1. cubic CsO4Cl(001) surface, film 12.1 angstroms in thickness: PBE0@PBE computed minimum vertical band gap 8.084 eV
2. CsSrCl3(110) surface (space group #63), film 12.4 angstroms in thickness: PBE+D3 (remark: doubtful: it includes the strain energy of another functional's geometry) E_surf 0.4 J/m2
3. vacancy-ordered double perovskite Cs2SnCl6 (space group Fm-3m), (111) surface, 17.9 Å film: DFT (PBEsol) EA 4.1 eV
4. Mo3ReS8 (space group #25), Cl-on-S substitution (Cl(S)) (site 1 of 4), 6.25% Cl-doped: GFN1-xTB (tight binding) average DOS within approximately ±0.4 eV of the Fermi level 0.268 states/eV per atom
5. Ta2O5(010) surface (space group #59), film 19.7 angstroms in thickness: MACE-MPA-0 (machine-learned potential) (remark: doubtful) E_surf 0.7 J/m2
6. Hf2ZrSSe5 (space group #156): PBE+D3(BJ) computed widest gap in the density of states around E_F 0.236 eV, computed HOMO-LUMO gap 0.236 eV
7. TaW, (100) surface slab, roughly 11 angstroms thick: DFT (r2SCAN) average DOS within approximately ±0.2 eV of the Fermi level 0.882 states/eV per atom
8. BaZnO2(10-10) surface (space group #152), film 17.0 angstroms in thickness: PET-OMat-S (machine-learned potential) E_surf 0.7 J/m2
9. TaNbCN (space group #25): DFT (LDA) (remark: doubtful: it includes the strain energy of another functional's geometry) ΔE_f -1.0 eV atom⁻¹
10. ordered Ge1.5Si1.5N4 (space group #174), neutral Ge monovacancy (V(Ge)), 28-atom supercell: DFT (PBEsol) mean outward NN displacement Δr around the defect 0.025 Å, largest displacement magnitude among host-lattice atoms 0.185 Å
11. Cs2Te(001) surface (space group #62), film 11.4 angstroms in thickness: DFT (PBEsol) computed minimum vertical band gap 1.762 eV; vs lab value: Cs2Te (Pnma): band gap = 3.2 eV (p-type)
12. bcc Fe(111) surface, film 4.8 angstroms in thickness: RPBE net magnetic moment μ 2.6 μB/atom